Simulation summary

| Crystal | Symmetry | Case | Theory | Electron affinity [eV] |
|---|---|---|---|---|
| ordered CdS₀.₅Te₀.₅(100) surface | Pmn2₁, #31 | 13.1 Å slab | hybrid DFT (HSE06) | 3.9 |
| MgPbS₂(112̄0) surface | R3̄m, #166 | 7.8 Å slab | r²SCAN+rVV10 | 3.0 |